According to DFT-r2SCAN, calcium tin oxide (Ca<sub>2</sub>SnO<sub>4</sub>) in Pbam, orthorhombic ((001) biaxial strain, ε = +1.5%) (remark: without LO-TO splitting) has a top zone-centre optical mode of 609 cm⁻¹.

At the DFT-r2SCAN level, Ba<sub>2</sub>Ag<sub>2</sub>SeTeF<sub>2</sub> in P4mm, tetragonal ((100) biaxial strain, ε = +3%) shows a calculated bandgap of 1.52 eV.